DFT results

With DFT (PBEsol), we obtain for orthorhombic Zr₄GaC₂ (Cmcm) a bulk elastic modulus of 162 GPa.